{"compound": "C8H36N4O16P4", "space_group": "P-1", "method": "r2SCAN+rVV10", "ΔE_f [eV atom⁻¹]": -0.9}
{"compound": "RbY2AgS4", "space_group": "Cmcm", "method": "r2SCAN+SOC", "SOC-induced valence-band spin splitting [meV]": 0.00, "k-linear spin-splitting coefficient of the valence band [eV Å]": 0.00, "conduction-electron spin splitting [meV]": 0.00, "conduction-band spin-splitting coefficient α [eV Å]": 0.00}
{"compound": "Mg5Pd2Au", "space_group": "Pbam", "method": "r2SCAN", "ρ × λ (worst axis) [×10⁻¹⁶ Ω m²]": 14.8}
{"compound": "Ba4As2O", "space_group": "I4mm", "method": "r2SCAN+SOC", "r²SCAN bandgap including SOC [eV]": 0.88}